| compound | symmetry | theory | volume [A^3/atom] |
|---|---|---|---|
| Y3MgAg3In2 | Amm2 | r²SCAN | 23.3 |